Calculated properties

With r²SCAN, we obtain for ScZr4Ru (C2/m) a formation energy from the elements of -0.20 eV atom⁻¹.

Calculations on Ba3Cu4As4 (#12) with r²SCAN yield a formation energy from the elements of -0.76 eV atom⁻¹.

Calculations on Sr2Cu2GaAlO7 (#46) with r2SCAN+U yield a formation energy from the elements of -2.27 eV atom⁻¹.

With r²SCAN, we obtain for SrIr2Al5 (#71) a formation energy from the elements of -0.74 eV atom⁻¹.

With r²SCAN, we obtain for Zr4SnN3 (#194) a formation energy from the elements of -1.58 eV atom⁻¹.

With r2SCAN+U, we obtain for Co3PaO6 (#2) a formation energy from the elements of -1.96 eV atom⁻¹.

With r2SCAN+rVV10, we obtain for Rb3Ac2NpS6 (#12) a formation energy from the elements of -2.09 eV atom⁻¹.

Calculations on CaBi7Ti6O24 (#1) with r²SCAN yield a formation energy from the elements of -2.38 eV atom⁻¹.

Calculations on C10H15AuClOP (P-1) with r2SCAN+rVV10 yield a formation energy from the elements of -0.24 eV atom⁻¹.

Calculations on C7H4Cl5FOTi (P21/c) with r2SCAN+rVV10 yield a formation energy from the elements of -0.75 eV atom⁻¹.

Calculations on Ca3Mg2Cu (#63) with r²SCAN yield a formation energy from the elements of 0.01 eV atom⁻¹.

Calculations on Ti3CuN (#63) with r²SCAN yield a formation energy from the elements of -0.94 eV atom⁻¹.

With r²SCAN, we obtain for CsMg3ZnP3 (Pmm2) a formation energy from the elements of -0.72 eV atom⁻¹.

With r²SCAN, we obtain for Cs3YAc2O6 (#12) a formation energy from the elements of -2.77 eV atom⁻¹.

As measured, CaAl2Si3O10·3H2O (Cc) has a formation enthalpy of -6063.1 kJ/mol for CaAl2Si3O10(H2O)3 (scolecite, 298 K). With r²SCAN, we obtain for scolecite (CaAl2Si3O10·3H2O) a formation energy from the elements of -2.43 eV atom⁻¹.

With r²SCAN, we obtain for Y2Mo4Si3C3 (#15) a formation energy from the elements of -0.42 eV atom⁻¹.

With r2SCAN+U+rVV10, we obtain for Mn3Sb2O4I4 (#64) a formation energy from the elements of -1.30 eV atom⁻¹.

Calculations on Y4NiRu3 (#139) with r²SCAN yield a formation energy from the elements of -0.33 eV atom⁻¹.

Calculations on Mg4In2Bi (#122) with r²SCAN yield a formation energy from the elements of -0.06 eV atom⁻¹.

Calculations on Sn2GeSe3 (#156) with r2SCAN+rVV10 yield a formation energy from the elements of -0.34 eV atom⁻¹.

Calculations on AgGa4 (Cmcm) with r²SCAN yield a formation energy from the elements of 0.06 eV atom⁻¹.

When ZnO (hexagonal, P63mc) is measured, the formation enthalpy is -350.5 kJ/mol, or -1.816 eV/atom (298 K). With r²SCAN, we obtain for ZnO (#156) a formation energy from the elements of -1.63 eV atom⁻¹.

Calculations on Sr2RhPdBi2 (#72) with r2SCAN+rVV10 yield a formation energy from the elements of -0.65 eV atom⁻¹.

With r²SCAN, we obtain for Sc3RhAg (#63) a formation energy from the elements of -0.48 eV atom⁻¹.